Computed values

monoclinic TiPt2S2Se4 [Cm, No. 8]
functional: optB88-vdW
V/N: 21.4 Å³/atom